Within PBEsol, YSc2InN4 (I-4m2) (-1% [001] uniaxial strain) (remark: doubtful) is found to have an ε(0) of 76.